Crystal & Space group & Case & Theory & Result \\
\hline
La3Sb & Pm-3m & Si atom occupying a Sb lattice site, 1 in 8 & DFT-r2SCAN & a-axis length 4.987 Å; mean dopant–neighbour distance over the 12 closest atoms 3.429 Å; relative change in volume per atom -0.894 % \\
ZrHgS2 & C2/c & - & DFT-PBEsol & a-axis length 6.217 Å; b 3.588 Å; length of lattice vector c 17.71 Å; theoretical density 5.984 g/cm3; mean nearest-neighbour (NN) spacing 2.797 Å; β (conventional cell) 91.01 deg \\